DFT results

compound & case & method & remark & tensile surface stress along the 6.08 Å in-plane lattice vector (compression negative) [N/m] & in-plane surface stress normal to the 6.08 Å lattice vector (positive = tensile) [N/m] & shear surface stress along the 6.08 Å cell edge (absolute value) [N/m] \\
\hline
β-Ga2O3(100) slab in vacuum (6 cation layers, bulk space group C2/m) & indexed on a 12.2 × 3.0 × 5.8 Å cell, 2×1 cell, with 1 × (O replaced by 2 F) on each face per 35 Å² cell & r2SCAN+rVV10 & not checked against measurements & -0.30 & 0.31 & 0.01 \\